Calculated properties

Formula  Case  Method  Remark  Result
reaction Ru(cod)(CO)3* → Ru(cod)(CO)2* + CO* on Ru(0001)  cod: 1,5-cyclooctadiene  r2SCAN+rVV10//rev-vdW-DF2  this method puts whole depositions too far uphill; a ligand is bound by another atom than usual  reaction energy (each species adsorbed separately) -0.41 eV
amorphous Ta$_2$O$_5$ film surface with an areal OH density of 4.7/nm²  reaction [C6H6N]* + HfCl4 → Cl* + [C6H6N]HfCl3 at a full inhibitor layer of aniline (bound by aniline + OH* → C6H6N* + H2O; 3.9 per nm²), less one molecule per cell,, slab cell with a surface area of 1.27 nm²  ωB97M-V//r2SCAN+rVV10  not checked against measurements; in the adsorbed product the ligand only bridges to the surface; one patch of a glass that a learned potential made; the slab has a lower form  reaction energy (from the separated reactants to the adsorbed products) -1.08 eV
AlN(0001) with three NH$_2$ and one NH$_3$ per four surface Al atoms  reaction Mo(PhEt)2 → Mo(PhEt)* + PhEt (Mo(PhEt)2 = bis(ethylbenzene)molybdenum), slab cell with a surface area of 1.00 nm²  optB88-vdW//r2SCAN+rVV10  not checked against measurements; a structure isn't fully relaxed; the polar slab has an unscreened field  reaction energy (from the separated reactants to the separated products) 0.84 eV
splitting of surface-bound MoOCl$_4$ into adsorbed MoOCl$_3$ and one chlorine adatom on the silicon-terminated (112) face of tetragonal MoSi$_2$ precovered with 12.1 oxygen atoms per square nanometer  lateral cell area: 1.24 nm²  r2SCAN+rVV10//rev-vdW-DF2  this method puts whole depositions too far uphill; the surface itself rearranges; an adsorbed state may be short-lived; it may split as it lands; the layer has a lower arrangement that the search missed; may include a further rebuilding of the surface; the products may have a lower form, or attract  reaction energy (each species adsorbed separately) 0.71 eV
the reaction Al(CH3)2ClI* → Al(CH3)2I* + Cl* on Al-terminated θ-CuAl2(001)  -  RPBE//rev-vdW-DF2  this method puts whole depositions too far uphill  reaction energy (each species adsorbed separately) 0.03 eV
TaI$_5$* + AlH$_2$* → TaI$_4$* + AlH$_2$I* step on the (110) surface of Al$_3$Ta with Al termination  -  rev-vdW-DF2  this method puts whole depositions too far uphill  reaction energy (each species adsorbed separately) -1.78 eV
CH$_3$CH* -> CH$_3$C* + H* on γ-TiAl(110) with Al termination  -  optB88-vdW//rev-vdW-DF2  not checked against measurements  reaction energy (each species adsorbed separately) -0.41 eV
the reaction Ni(EtCp)2* → Ni(EtCp)* + (EtCp)* on Al/Ni-terminated NiAl(110)  -  RPBE//rev-vdW-DF2  this method puts whole depositions too far uphill  reaction energy (each species adsorbed separately) -0.74 eV